Calculated properties

Formula	Symmetry	Case	Functional	Relative energy taking the P-6m2 atomic ordering with 25% unlike-species pairs as zero [meV per atom]
TaNbN2	Imm2	-	SevenNet-l3i5 (machine-learned potential)	-2.668
ordered W0.5Mo0.5N	P-6m2, no. 187	ordered, space group P-6m2, 62% unlike pairs	PET-OMAD-S (machine-learned potential)	4.036